Calculated properties

Compound  Space group  System  Method  Result
dhcp cobalt metal  -  Fe_Co defect (site 2 of 2), 25% Fe  PBE  lattice constant a 2.502 Å; lattice constant c 8.165 Å; mean distance from the doped site to its 12 nearest neighbours 2.518 Å; change in volume per atom 2.080 %
TiMoN₂  P3̄m1  (101̄0) face, 5.0 Å film  PBEsol  work function 4.53 eV